With LDA (VWN), we obtain for NbWS3Se (No. 156) (remark: doubtful) a density of states N(E) averaged over approximately EF ± 0.4 eV of 0.385 states/eV per atom.
Calculations on S substituting for N (site 2 of 3) in Hf2Ti4C3N3 (C2) (1 in 9) with DFT-PBE yield a density of states N(E) averaged over approximately EF ± 0.4 eV of 0.321 states/eV per atom.